Computed values

When GaIn3TeSe3 (Cm) (ε_[001] = -1%, uniaxial) is calculated with HSE06@PBE, the calculated VBM–CBM gap is 0.9 eV. We ran r²SCAN on Sn3GeO8 (Cmmm) and found that its Debye temperature ΘD from the average sound velocity is 593.2 K. When a sheet of InGaS2 (on the lattice of InGaSe2) is calculated with GGA-PBEsol (remark: doubtful), the mh* (harmonic average over directions) is 2.287 m_0. When Sn8CoLu4 (Pmm2) ((001) in-plane biaxial strain of -0.5%) is calculated with GGA-PBEsol, the density of states within about 0.4 eV of the Fermi energy is 0.490 states/eV per atom, the energy difference ΔE with respect to the unstrained lattice is 0.524 meV atom⁻¹ and the mean in-plane stress (negative in compression) is -0.665 GPa. Experiment gives Au (Fm-3m) a bulk modulus of 171 GPa. When fcc gold is calculated with DFT-LDA, the bulk modulus is 196 GPa. We ran revTPSS on TaZrHf2O8 (Pmm2) ((001) plane strained biaxially by +1%, remaining dimensions unchanged) (remark: doubtful) and found that its density of states within about 0.4 eV of the Fermi energy is 0.282 states/eV per atom. When CrCs3F7 (P4/mbm) is calculated with PBE+U, the magnetic moment per atom is 0.2 Bohr magnetons per atom. We ran GGA-PBE on NiCo5Ti4 (P4/mmm) (ε_[100] = +1.6%, uniaxial) and found that its volume per atom is 13 Å³/atom. When GaTa (Cmmm) (+3% uniaxial strain along [010], other dimensions held) is calculated with rSCAN, the density of states within about 0.2 eV of the Fermi energy is 0.422 states/eV per atom, the avg. Fermi velocity vF is 5.583 10⁵ m/s, the energy difference ΔE with respect to the unstrained lattice is 11.32 meV atom⁻¹ and the uniaxial normal stress (compression negative) is 7.009 GPa. When a freestanding sheet of carbon (-2% in-plane uniaxial strain perpendicular to the shortest lattice vector) is calculated with GGA-PBEsol (remark: doubtful: the k-mesh, or the interpolation on it, may be too coarse), the mean nearest-neighbour distance is 1.397 Å, the smallest first-neighbour distance of carbon is 1.397 Å, the longest center-to-vertex distance in the C coordination polyhedron is 1.416 Å and the in-plane transverse strain is 0.457 %. We ran GGA-PBEsol on AlY3O6 (Cm) ((001) in-plane biaxial strain of +1.2%) and found that its energy difference ΔE with respect to the unstrained lattice is 1.847 meV atom⁻¹ and its mean in-plane stress (negative in compression) is 1.790 GPa. We ran GGA-PBEsol on GaRbH4 (I-4m2) (+1.5% [001]/[110] shear strain) and found that its mean nearest-neighbour distance is 1.832 Å, its smallest first-neighbour distance of hydrogen is 1.629 Å and its longest center-to-vertex distance in the H coordination polyhedron is 1.629 Å.